Computed values

cesium scandium fluoride (CsScF4) (space group I-4m2) by LDA → energy of formation -3.8 eV per atom
hafnium vanadium gold silicide (HfV2Au4Si4) (space group Immm) by PBE → energy of formation -0.1 eV per atom